Calculated properties

berlinite-structured GaPO$_{4}$ (01−12)–Ni (111) interface by r2SCAN+rVV10 => metal–substrate distance 1.75 Å
C (0001) (graphite type)–Cu (111) interface by r2SCAN+rVV10 => metal–substrate distance 3.50 Å
orthorhombic perovskite-structured LaScO$_{3}$ (100)–RuAl (110) interface by r2SCAN+rVV10 => metal–substrate distance 1.44 Å
X2 oxyorthosilicate-structured Y$_{2}$SiO$_{5}$ (001)–TiAl (101) interface by r2SCAN+rVV10 => metal–substrate distance 1.41 Å
cubic perovskite-structured KTaO$_{3}$ (110)–Ca (111) interface by r2SCAN+rVV10 => metal–substrate distance 1.01 Å
Cr(110) on MgSiN2(100) (β-NaFeO2 structure) by r2SCAN+rVV10 => metal–substrate distance 1.78 Å
rhombohedral perovskite-structured LaAlO$_{3}$ (10−14)–Sn (100) interface by r2SCAN+rVV10 => metal–substrate distance 2.16 Å
ruthenium diboride-structured OsB$_{2}$ (110)–Ru (0001) interface by r2SCAN+rVV10 => metal–substrate distance 1.78 Å
Rh(111) on MgGa2O4(001) (spinel structure) by r2SCAN+rVV10 => metal–substrate distance 2.25 Å
Cu3Au(111) on HfSiO4(101) (zircon structure) by r2SCAN+rVV10 => metal–substrate distance 2.29 Å
lithium niobate-structured LiTaO$_{3}$ (10−10)–Pt (001) interface by r2SCAN+rVV10 => metal–substrate distance 1.46 Å
In(101) on LiGaO2(100) (β-NaFeO2 structure) by r2SCAN+rVV10 => metal–substrate distance 2.36 Å
Al$_{2}$O$_{3}$ (100) (β-gallia type)–Sr (111) interface by r2SCAN+rVV10 => metal–substrate distance 2.89 Å
Al$_{2}$O$_{3}$ (01−12) (corundum type)–Ga (010) interface by r2SCAN+rVV10 => metal–substrate distance 1.93 Å
AgMg(110) on C(001) (diamond structure) by r2SCAN+rVV10 => metal–substrate distance 1.77 Å
olivine-structured Mg$_{2}$SiO$_{4}$ (100)–Mo (110) interface by r2SCAN+rVV10 => metal–substrate distance 2.33 Å
fluorite-structured CaF$_{2}$ (110)–Pt (111) interface by r2SCAN+rVV10 => metal–substrate distance 2.72 Å
scheelite-structured CaWO$_{4}$ (001)–Cr (110) interface by r2SCAN+rVV10 => metal–substrate distance 1.61 Å
SiO$_{2}$ (001) (α-cristobalite type)–Os (0001) interface by r2SCAN+rVV10 => metal–substrate distance 1.92 Å
lithiophosphate-structured Li$_{3}$PO$_{4}$ (110)–Mo (110) interface by r2SCAN+rVV10 => metal–substrate distance 2.39 Å
Pd(001) on MgCO3(10−14) (calcite structure) by r2SCAN+rVV10 => metal–substrate distance 2.17 Å
β-NaFeO2-structured MgSiN$_{2}$ (010)–Rh (001) interface by r2SCAN+rVV10 => metal–substrate distance 1.67 Å
rock salt-structured CaO (110)–Co (0001) interface by r2SCAN+rVV10 => metal–substrate distance 2.35 Å
HfO$_{2}$ (100) (polar orthorhombic hafnia type)–Rh (111) interface by r2SCAN+rVV10 => metal–substrate distance 1.64 Å